Computed values

PBEsol (partly with r2SCAN force constants) + T-matrix and Boltzmann transport run on 4H-silicon carbide in P6_3mc, hexagonal, Si-site Pt (Pt_Si), 4H polytype, hexagonal (h) Si site, charge -1, 3 unpaired electrons, no free-carrier scattering, 1e20 defects/cm³ (remark: the same calculation in r2SCAN missed its lab check on dopants that give free carriers; the defect's scattering is probably a little low; leaves out scattering by the defect's spin or reorientation; from a small supercell, whose images affect the defect strongly) finished: lattice thermal conductivity at 300 K (perpendicular to c) = 132 W/(m K), lattice thermal conductivity at 300 K (along c) = 118 W/(m K)
transition-state theory on rev-vdW-DF2//r2SCAN+rVV10 run on α-cristobalite SiO2(101) with 4.9 single silanols per nm², reaction O-H* + InMe3 → O-InMe2* + CH4 (first ligand exchange), 1.63 nm² cell (remark: r2SCAN+rVV10 missed its lab check on barriers) finished: log10 of the rate of crossing the barrier in s⁻¹ (from the gas at 1 Torr, per free site, 100 °C) = 1.9, log10 of the rate of crossing the barrier in s⁻¹ (from the gas at 1 Torr, per free site, 200 °C) = 1.4, log10 of the rate of crossing the barrier in s⁻¹ (from the gas at 1 Torr, per free site, 300 °C) = 1.2, log10 of the rate of crossing the barrier in s⁻¹ (from the gas at 1 Torr, per free site, 400 °C) = 1.0, log10 of the rate constant of crossing the barrier in s⁻¹ (from the adsorbed state, 100 °C) = 5.8, log10 of the rate constant of crossing the barrier in s⁻¹ (from the adsorbed state, 200 °C) = 7.1
r²SCAN run on amorphous In-Ga-Zn oxide (In:Ga:Zn = 1:3:2), O atom (neighbours Ga at 1.83 Å (which has 3 O), In at 2.07 Å (5 O), In at 2.28 Å (6 O); 3.05 Å from the defect) at an O vacancy (charge +1; the missing O was bonded to 1 In and 2 Ga; nearest metals Ga at 1.8 Å, Ga at 1.8 Å, In at 2.5 Å, Ga at 3.0 Å and Zn at 3.2 Å) (remark: not checked against measurements; a learned potential made the glass; this form is never the stable one in HSE06) finished: isotropic ¹⁷O hyperfine coupling = -30.4 MHz, principal ¹⁷O hyperfine value (smallest in size) = -15.2 MHz, principal ¹⁷O hyperfine value (middle in size) = -16.1 MHz, principal ¹⁷O hyperfine value (largest in size) = -60.0 MHz
r2SCAN+rVV10 run on a free-standing (112) film of 8 cation layers cut from tetragonal (P42/nmc) Hf0.5Zr0.5O2, indexed on a 3.6 × 3.6 × 5.2 Å cell, Hf and Zr in alternate planes, at +3% biaxial strain, bare (remark: not checked against measurements; it may have no barrier to the lower form; only metastable) finished: mean bond length in cation layer 1 (counted from the surface, mean of both faces) = 2.042 Å, mean bond length in cation layer 2 (counted from the surface, mean of both faces) = 2.104 Å, mean bond length in cation layer 3 (counted from the surface, mean of both faces) = 2.159 Å, mean bond length in cation layer 4 (counted from the surface, mean of both faces) = 2.149 Å
PBEsol on HSE06 geometries run on hexagonal lanthanum oxide, vacancy-vacancy pair (Vac_O–Vac_O), charge -3, spin 3/2, on the O site with 4 La at a mean 2.39 Å and the O site with 4 La at a mean 2.39 Å, about C2h symmetry, nucleus: O with 4 La at 2.31 to 2.42 Å, 2.4 Å from the atom with the most spin, mean of 4 alike (remark: the ground state is unsure) finished: isotropic ¹⁷O hyperfine coupling a = -0.24 MHz, axial ¹⁷O hyperfine coupling b (A∥ = a + 2b) = 0.81 MHz, quadrupole coupling eQVzz/h of ¹⁷O = 1.04 MHz, net spin on the atom (in its Voronoi cell) = 0.116 electrons
LC-ωPBE-D3(BJ)/SMD//B3LYP-D4 run on aqueous cleavage of the Si-Ge bond of Si(OSiH3)2(GeH3)-GeH3 (a cluster model of SiGe under its native oxide) by F⁻, 3 further explicit waters, etchant at 1 mol/L, associative path (remark: this method missed its lab check; in ωB97M-V/SMD it lies below a neighboring minimum, so is no barrier from that side) finished: Gibbs energy of the first transition state relative to the separated reactants (Si-F forms, 25 °C) = 43.6 kJ/mol, Gibbs energy of the third transition state relative to the separated reactants (Si-O forms, 25 °C) = 66.6 kJ/mol, Gibbs energy of the fourth transition state relative to the separated reactants (H transfer, 25 °C) = 56.0 kJ/mol
transition-state theory on PBEsol with r2SCAN+rVV10's prefactor run on a single W adatom on Cu(100) under 3% of biaxial tension (remark: not checked against measurements; the adatom is metastable, as it's lower once it enters or rearranges the surface; functionals disagree on its spin) finished: rate per path of hopping in the easiest direction (25 °C) = 0.0014 s⁻¹, rate per path of hopping in the easiest direction (100 °C) = 1.6 s⁻¹, rate per path of hopping in the easiest direction (250 °C) = 5000 s⁻¹, rate per path of hopping in the easiest direction (400 °C) = 420000 s⁻¹
DD-PBE0 + transition-state theory with r2SCAN prefactors run on an O vacancy in amorphous In-Ga oxide (In:Ga = 1:2), 180-atom sample no. 7 (remark: a learned potential made the glass; not checked against measurements) finished: log10 of the defect's diffusivity in cm²/s (at 100 °C, Fermi level at the conduction band minimum, with trapping at charge 0) = -33.3, log10 of the defect's diffusivity in cm²/s (at 200 °C, Fermi level at the conduction band minimum, with trapping at charge 0) = -26.2, log10 of the defect's diffusivity in cm²/s (at 300 °C, Fermi level at the conduction band minimum, with trapping at charge 0) = -21.6, log10 of the defect's diffusivity in cm²/s (at 400 °C, Fermi level at the conduction band minimum, with trapping at charge 0) = -18.3
ωB97X-D3(BJ) run on gaseous Ni(CO)3⁺, doublet, cation of: tricarbonylnickel finished: Ni-C distance (center to ligand) = 1.964 Å, smallest C-Ni-C angle = 102 degrees, largest C-Ni-C angle = 155 degrees
r2SCAN ΔSCF run on amorphous In-Ga-Zn oxide (In:Ga:Zn = 4:1:1), O atom (neighbours Ga at 1.80 Å (which has 4 O), In at 2.13 Å (6 O), In at 2.14 Å (6 O)), defect-free, quenched sample 4 (remark: not checked against measurements; a learned potential made the glass) finished: core-level O 1s binding-energy shift (relative to its element's mean in the defect-free film) = 0.16 eV
r2SCAN+rVV10 run on bare TiN(100), reaction [C2H5S]* + Ru(tmm)(CO)3 → [C2H5S]Ru(tmm)(CO)2* + CO (Ru(tmm)(CO)3 = tricarbonyl(trimethylenemethane)ruthenium) at a full inhibitor layer of ethanethiol (bound by EtSH → C2H5S* + ½ H2; 5.0 per nm²), 1.78 nm² cell (remark: not checked against measurements; an unconfirmed saddle; its electronic state is in doubt; other bonds change too) finished: activation barrier (from the adsorbed state) = 2.12 eV
r²SCAN run on oxygen interstitial (O_i) in a-In-Ga-Zn-O with In:Ga:Zn = 3:2:1, charge -1, with O bonded to Zn at 2.07 Å, In at 2.08 Å, In at 2.10 Å, Ga at 2.17 Å (remark: a learned potential made the glass) finished: Bader charge of that O = -1.28 e
transition-state theory on r2SCAN+rVV10 run on amorphous Al2O3 with 7.2 OH/nm², reaction O-H* + Mo(NtBu)2(NMe2)2 → O-Mo(NtBu)2(NMe2)* + HNMe2 (Mo(NtBu)2(NMe2)2 = bis(tert-butylimido)bis(dimethylamido)molybdenum) at a full inhibitor layer of acetylacetone (enol) (bound by Hacac + OH* → C5H7O2* + H2O; 3.6 per nm²), 1.11 nm² cell, gas at 10 Pa (remark: not checked against measurements; a surface atom is drawn up, over an unknown barrier; an unconfirmed saddle; crowded by its periodic images; one patch of a glass that a learned potential made; the slab has a lower form; with estimated vibrations) finished: Arrhenius activation energy of the reaction from the adsorbed state (250 °C) = 1.50 eV, log10 of the prefactor of the reaction from the adsorbed state in s⁻¹ (250 °C) = 10.1, log10 of the rate constant of the reaction from the adsorbed state in s⁻¹ (250 °C) = -4.4
harmonic transition-state theory on optB88-vdW//rev-vdW-DF2 run on reaction RhCp(CO)2* + O* → Rh(cyclo[CCHCHCHCH])(CO)2* + OH* on Rh(111) precovered with 10.2 O per nm², 1.57 nm² cell (remark: the same calculation in rev-vdW-DF2 missed its lab check on clean surfaces' barriers; may be too fast, as any rise to the separated fragments isn't counted) finished: log10 of the forward rate constant in s⁻¹ (200 °C, per site at unit coverages) = -6.9, log10 of the forward rate constant in s⁻¹ (300 °C, per site at unit coverages) = -3.4, log10 of the forward rate constant in s⁻¹ (400 °C, per site at unit coverages) = -1.0
HSE run on monoclinic hafnium oxide in P2_1/c, monoclinic, O interstitial (O_i), charge +1, spin 1/2, about C1 symmetry, nucleus: Hf with 8 O at 2.08 to 2.28 Å, 2.17 Å from the atom with the most spin finished: net spin on the atom (in its Voronoi cell) = -0.013 electrons, net p spin on the atom (in its PAW sphere) = -0.001 electrons, net d spin on the atom (in its PAW sphere) = -0.012 electrons
r2SCAN+rVV10 run on Hf0.5Zr0.5O2 (Pca2₁) doped with Ge at 6.25% of the cation sublattice, (001) film at 0% biaxial strain, one quasi-random Hf15Zr15Ge2O64 cell (remark: not checked against measurements) finished: lattice constant a = 5.278 Å, lattice constant b = 5.018 Å, lattice constant c = 5.051 Å